RbKAu2Se2 (P-3m1) by r2SCAN meta-GGA (remark: without LO-TO splitting) => highest optical phonon frequency at Γ 132 cm^-1
Ga2Al3N5 (R3m) by PET-OMAD-S (machine-learned potential) (remark: without LO-TO splitting) => highest optical phonon frequency at Γ 808 cm^-1
NiSiGe (Pmn21), on the lattice of PtSiGe by DFT (PBEsol) (remark: without LO-TO splitting) => highest optical phonon frequency at Γ 301 cm^-1
Ti4Ta4SiGe3 (Amm2), (100) biaxial strain, ε = +2.4% by r2SCAN meta-GGA (remark: without LO-TO splitting) => highest optical phonon frequency at Γ 338 cm^-1
Zr2Ru3In (P4/mmm) by PET-MAD-S 1.6 (machine-learned potential) (remark: without LO-TO splitting) => highest optical phonon frequency at Γ 259 cm^-1
TiSe2Cl2 (P-1), using the ZrSe2Cl2 cell parameters by r2SCAN+D3(BJ) (remark: without LO-TO splitting) => highest optical phonon frequency at Γ 345 cm^-1
YTaAs (I4/mmm), +2.25% biaxial strain in the (001) plane by PET-OMAD-S (machine-learned potential) (remark: without LO-TO splitting) => highest optical phonon frequency at Γ 200 cm^-1
AuIn2 (I4/mcm) by DFT (PBEsol) (remark: without LO-TO splitting) => highest optical phonon frequency at Γ 153 cm^-1
CdZnSnSe4 (I-4), +2% biaxial strain in the (001) plane, other dimensions held by r2SCAN meta-GGA (remark: without LO-TO splitting) => highest optical phonon frequency at Γ 232 cm^-1
antiperovskite Ba3SnO (Pm-3m) by optB88-vdW (remark: doubtful: the differences between the cells may be largely numerical noise or rounding; without LO-TO splitting) => highest optical phonon frequency at Γ 178 cm^-1
Ti3SnO8 (P-43m) by HSE12s+SOC (remark: without LO-TO splitting) => highest optical phonon frequency at Γ 830 cm^-1
cubic CsCdCl3 (Pm-3m) by DFT (PBEsol) (remark: without LO-TO splitting) => highest optical phonon frequency at Γ 235 cm^-1